| formula | symmetry | case | theory | remark | result | lab value |
|---|---|---|---|---|---|---|
| Zn₂Ge₃O₈ | P4₃32, cubic | temperature: 300 | GGA-PBEsol | - | lattice thermal conductivity in its best direction at 300 K by the Boltzmann equation in PBEsol 10.20 W/(m K); mean lattice thermal conductivity with one isotope of each element at 300 K by the Boltzmann equation in PBEsol 10.32 W/(m K); share of the heat-carrying phonons' scattering that is by four-phonon collisions at 300 K by the Boltzmann equation in PBEsol 3.8 %; free path beyond which half of the heat is carried at 300 K by the Boltzmann equation in PBEsol 134.2 nm; lattice thermal conductivity along a at 300 K by the Boltzmann equation in PBEsol 10.20 W/(m K); lattice thermal conductivity along b at 300 K by the Boltzmann equation in PBEsol 10.20 W/(m K) | - |
| MgHg2Te3 | Cc | temperature: 300 | GGA-PBEsol | - | lattice thermal conductivity in its best direction at 300 K by the Boltzmann equation in PBEsol 0.81 W/(m K); mean lattice thermal conductivity with one isotope of each element at 300 K by the Boltzmann equation in PBEsol 0.72 W/(m K); share of the heat-carrying phonons' scattering that is by four-phonon collisions at 300 K by the Boltzmann equation in PBEsol 34.4 %; free path beyond which half of the heat is carried at 300 K by the Boltzmann equation in PBEsol 63.8 nm; lattice thermal conductivity along a at 300 K by the Boltzmann equation in PBEsol 0.78 W/(m K); lattice thermal conductivity along b at 300 K by the Boltzmann equation in PBEsol 0.59 W/(m K) | - |
| In₂BiAs | I4̄2d, tetragonal | temperature: 300 | GGA-PBEsol | without scattering by electrons | lattice thermal conductivity in its best direction at 300 K by the Boltzmann equation in PBEsol 3.61 W/(m K); mean lattice thermal conductivity with one isotope of each element at 300 K by the Boltzmann equation in PBEsol 3.60 W/(m K); lattice thermal conductivity along a at 300 K by the Boltzmann equation in PBEsol 3.61 W/(m K); lattice thermal conductivity along b at 300 K by the Boltzmann equation in PBEsol 3.61 W/(m K); lattice thermal conductivity along c at 300 K by the Boltzmann equation in PBEsol 3.58 W/(m K) | - |
| normal spinel CoGa₂O₄ | - | temperature: 300 | GGA-PBEsol | without scattering by spins | lattice thermal conductivity in its best direction at 300 K by the Boltzmann equation in PBEsol 20.90 W/(m K); mean lattice thermal conductivity with one isotope of each element at 300 K by the Boltzmann equation in PBEsol 21.01 W/(m K); lattice thermal conductivity along a at 300 K by the Boltzmann equation in PBEsol 20.90 W/(m K); lattice thermal conductivity along b at 300 K by the Boltzmann equation in PBEsol 20.90 W/(m K); lattice thermal conductivity along c at 300 K by the Boltzmann equation in PBEsol 20.90 W/(m K) | thermal conductivity 13.4 W/(m K) (spinel, single crystal, 298 K) |